Calculated properties

* BiMg2InN4 (Pmn2_1): hybrid DFT (HSE06) calculated bandgap 1.42 eV
* BaMgO2 (P3_121): HSEsol calculated bandgap 4.72 eV